First-principles data

[LDA] InHS in P-1, As substituting for S, 1 in 8: net spin magnetic moment per cell = 0.913 μ_B, highest spin magnetic moment among all atomic sites = 0.321 μ_B
[LDA] stannite Cu2HgSnSe4 in I-42m, Ta substituting for Sn, 1 in 4 (remark: doubtful): net spin magnetic moment per cell = 0.239 μ_B, highest spin magnetic moment among all atomic sites = 0.080 μ_B
[MS-PBEl] Cs2AgCuO4 in Amm2, neutral Cs vacancy (6-fold site), 32-atom cell: net spin magnetic moment per cell = 1.001 μ_B, highest spin magnetic moment among all atomic sites = 0.079 μ_B
[r²SCAN] moganite (SiO2) in C2/c, H substituting for O (site 1 of 3), 1 in 24: net spin magnetic moment per cell = 1 μ_B, highest spin magnetic moment among all atomic sites = 0.140 μ_B
[SCAN+rVV10] trirutile MgTa2O6, Sc_Ta center, 1 in every 8 substituted (remark: doubtful: the moment doesn't fit the electron count, so bands are partly filled on this k-mesh): net spin magnetic moment per cell = 0.895 μ_B, highest spin magnetic moment among all atomic sites = 0.230 μ_B
[LDA] In2Ga4PSb5 in P3m1, Sn substituting for Sb (site 2 of 5), 5% Sn (remark: doubtful): net spin magnetic moment per cell = 0.000 μ_B, highest spin magnetic moment among all atomic sites = 0.000 μ_B
[BLYP] Mg2CdZnSe4 in I-42m, As_Se center, 1 in every 16 substituted (remark: doubtful): net spin magnetic moment per cell = 0.333 μ_B, highest spin magnetic moment among all atomic sites = 0.176 μ_B
[PBEsol] SrAgVO4 in P21/m, Vac_Ag^0 center, supercell of 28 atoms: net spin magnetic moment per cell = 0.999 μ_B, highest spin magnetic moment among all atomic sites = 0.172 μ_B
[PBEsol] Mn2V2O7 in P-1, neutral O vacancy (4-fold site), 66-atom cell: net spin magnetic moment per cell = 62 μ_B, highest spin magnetic moment among all atomic sites = 3.957 μ_B
[r²SCAN+rVV10] Al7PAs6 in R3m, neutral As vacancy (site 6 of 6), 42-atom cell: net spin magnetic moment per cell = 1 μ_B, highest spin magnetic moment among all atomic sites = 0.086 μ_B
[SOGGA11] Ba4NiSbO8 in Cmmm, neutral O vacancy (next to 1 Sb), 28-atom cell: net spin magnetic moment per cell = 2 μ_B, highest spin magnetic moment among all atomic sites = 0.899 μ_B
[HSEsol] PbPdO2 in Imma, Cr_Pd center, 1 in every 8 substituted: net spin magnetic moment per cell = 4 μ_B, highest spin magnetic moment among all atomic sites = 3.110 μ_B
[HSE06] Ba4N2FBr in R-3m, S_N center, 1 in every 8 substituted (remark: doubtful): net spin magnetic moment per cell = 0.000 μ_B, highest spin magnetic moment among all atomic sites = 0.000 μ_B
[r²SCAN+rVV10] W2SeTe3 in P-3m1, As_Se center, 1 in every 8 substituted (remark: doubtful: the moment doesn't fit the electron count, so bands are partly filled on this k-mesh): net spin magnetic moment per cell = 0.778 μ_B, highest spin magnetic moment among all atomic sites = 0.118 μ_B
[r²SCAN+D4] Zn3SSe2 in P3m1, H_i^0 center, supercell of 36 atoms: net spin magnetic moment per cell = 1 μ_B, highest spin magnetic moment among all atomic sites = 0.153 μ_B
[WC] MgZn7O8 in C2, V_Zn^0 center (site 1 of 4), supercell of 32 atoms: net spin magnetic moment per cell = 1.927 μ_B, highest spin magnetic moment among all atomic sites = 0.332 μ_B
[PBEsol] Sr2LaNbN4 in Pmn21, V_N^0 center (site 1 of 3), supercell of 32 atoms: net spin magnetic moment per cell = 1 μ_B
[r²SCANh] In2GaBP4 in Pm, V_P^0 center (site 4 of 4), supercell of 32 atoms (remark: doubtful): net spin magnetic moment per cell = 1 μ_B
[rVV10] Mn2SCl2 in C2/m, Cr_Mn center, 1 in every 12 substituted: net spin magnetic moment per cell = 1 μ_B, highest spin magnetic moment among all atomic sites = 4.322 μ_B
[r²SCAN] double perovskite Sr2AlTaO6 in Fm-3m, Mn_Ta center, 1 in every 4 substituted (remark: doubtful: the moment doesn't fit the electron count, so bands are partly filled on this k-mesh): net spin magnetic moment per cell = 3.334 μ_B, highest spin magnetic moment among all atomic sites = 2.767 μ_B
[r²SCAN+rVV10] Si2SSe3 in Cm, As_Se center (site 3 of 3), 1 in every 18 substituted: net spin magnetic moment per cell = 1 μ_B, highest spin magnetic moment among all atomic sites = 0.379 μ_B
[PBEsol] Ir8Co in I4/mmm, Co_Ir^0 center (next to 2 Co and 10 Ir), supercell of 27 atoms (remark: doubtful): net spin magnetic moment per cell = 2.85 μ_B
[r²SCAN] LiHFeAsO5 in P-1, Pb substituting for Li, 1 in 4 (remark: not the ground state): net spin magnetic moment per cell = 19 μ_B, highest spin magnetic moment among all atomic sites = 4.049 μ_B
[PBE0-1/3] Sc6InAlN8 in P-42m, V_Sc^0 center (site 2 of 3), supercell of 32 atoms (remark: doubtful): net spin magnetic moment per cell = 0.500 μ_B, highest spin magnetic moment among all atomic sites = 0.075 μ_B
[r²SCAN+rVV10] rock-salt PbSe in Fm-3m, Pt substituting for Pb, 1 in 16 (remark: doubtful: the moment doesn't fit the electron count, so bands are partly filled on this k-mesh): net spin magnetic moment per cell = 0.985 μ_B, highest spin magnetic moment among all atomic sites = 0.298 μ_B
[HSE06] Cr2HfZrN4 in R3m, Ni substituting for Cr (site 1 of 2), 1 in 8: net spin magnetic moment per cell = 20.82 μ_B, highest spin magnetic moment among all atomic sites = 2.608 μ_B
[r²SCAN+D3(BJ)] Sc2GaAlN4 in Pm, V_N^0 center (next to 1 Al, 2 Ga and 1 Sc), supercell of 32 atoms: net spin magnetic moment per cell = 1 μ_B, highest spin magnetic moment among all atomic sites = 0.090 μ_B
[WC] KLaTi2O6 in Imm2, Ba_La center, 1 in every 4 substituted (remark: doubtful): net spin magnetic moment per cell = 0.430 μ_B, highest spin magnetic moment among all atomic sites = 0.027 μ_B
[GAM] Ca3SbBr3 in Pm-3m, neutral Br-on-Sb antisite, 28-atom cell (remark: doubtful): net spin magnetic moment per cell = 0.295 μ_B, highest spin magnetic moment among all atomic sites = 0.010 μ_B
[LDA] GaS in R-3m, Rh_Ga center, 1 in every 14 substituted: net spin magnetic moment per cell = 2 μ_B, highest spin magnetic moment among all atomic sites = 0.998 μ_B
[PBEsol] Sr2CoNbO6 in Fm-3m, La substituting for Sr, 1 in 8 (remark: doubtful): net spin magnetic moment per cell = 0.259 μ_B, highest spin magnetic moment among all atomic sites = 0.061 μ_B
[PBEsol] Ga3Al3N5P in Pm, V_Ga^0 center (site 2 of 3), supercell of 24 atoms (remark: doubtful): net spin magnetic moment per cell = 0.476 μ_B, highest spin magnetic moment among all atomic sites = 0.230 μ_B